DFT results

Task: estimate the r2SCAN meta-GGA result for InGa2AlAs4 [#111].
Answer: second-order elastic constant C33 107.6 GPa, second-order elastic constant C44 51.90 GPa, Voigt-Reuss-Hill Poisson ratio ν_VRH 0.255, empirically estimated Vickers hardness 6.077 GPa, speed of sound (longitudinal, polycrystalline) 4.948 km/s and shear sound speed (polycrystalline) 2.838 km/s

Q: What does GGA-PBEsol give for Ag8Ge [I4/mmm] (on the lattice of Pd8Ge)?
A: The second-order elastic constant C33 is 275.5 GPa, the second-order elastic constant C44 is 84.64 GPa, the Voigt-Reuss-Hill Poisson ratio ν_VRH is 0.397, the speed of sound (longitudinal, polycrystalline) is 5.094 km/s, the shear sound speed (polycrystalline) is 2.106 km/s and the θD from the mean sound velocity is 291.1 K.

Task: estimate the GGA-PBEsol result for ScRh2Ga4 [#166].
Answer: second-order elastic constant C33 224.3 GPa, second-order elastic constant C44 27.54 GPa, Voigt-Reuss-Hill Poisson ratio ν_VRH 0.371, speed of sound (longitudinal, polycrystalline) 4.811 km/s, shear sound speed (polycrystalline) 2.177 km/s and θD from the mean sound velocity 291.9 K

Task: estimate the GGA-PBEsol result for TlInF6 [#148].
Answer: second-order elastic constant C33 55.20 GPa, second-order elastic constant C44 31.95 GPa, shear sound speed (polycrystalline) 1.663 km/s and θD from the mean sound velocity 219.1 K